Simulation summary

crystal  method  remark  thermochemical threshold energy at 0 K [eV]
gas-phase dissociative electron attachment e⁻ + Ge(O)Me2 → GeMe2⁻ + O  PBE0-D3(BJ)//ωB97X-D3(BJ)  not checked against measurements  4.11